Task: estimate the r2SCAN+U shifted to the HSE06 gap result for Cs2V4O9 in P42/m.
Answer: refractive index at 589 nm (across c) 1.86 and refractive index at 589 nm (along c) 2.00

Task: estimate the r2SCAN+rVV10 shifted to the HSE06 gap result for OsI2F2 in Cmmm.
Answer: refractive index at 589 nm (along a) 2.48, refractive index at 589 nm (along b) 2.94 and refractive index at 589 nm (along c) 3.47

Task: estimate the r2SCAN+rVV10 shifted to the HSE06 gap result for Cs$_4$GeSiS$_6$ in Cm.
Answer: refractive index at 589 nm (along b) 1.91, refractive index at 589 nm (at 19° from a) 2.01 and refractive index at 589 nm (at 54° from c) 2.03

Q: What does r2SCAN+rVV10 shifted to the HSE06 gap give for RbLuSe$_4$ in P4/nbm?
A: The refractive index at 589 nm (across c) is 3.16 and the refractive index at 589 nm (along c) is 2.34.

Q: What does r2SCAN+rVV10 shifted to the HSE06 gap give for Ca$_4$HgBr$_8$ in C2/m?
A: The refractive index at 589 nm (at 25° from a) is 1.84, the refractive index at 589 nm (at 14° from c) is 1.84 and the refractive index at 589 nm (along b) is 1.86.

Task: estimate the r2SCAN+U shifted to the HSE06 gap result for Ra3Mn2RuO9 in R3m.
Answer: refractive index at 589 nm (across c) 2.53 and refractive index at 589 nm (along c) 2.85

Q: What does r2SCAN shifted to the HSE06 gap give for Ca$_3$Si$_9$B$_{36}$C in R3m?
A: The refractive index at 589 nm (across c) is 3.13 and the refractive index at 589 nm (along c) is 3.05.

Q: What does r2SCAN shifted to the HSE06 gap give for Li3Sc3SiS8 in R-3m?
A: The refractive index at 589 nm (across c) is 2.74 and the refractive index at 589 nm (along c) is 2.45.